tetragonal Pb3 S2 Te1 [I4/mmm] | DFT-LDA | volume 27.5 Å³/atom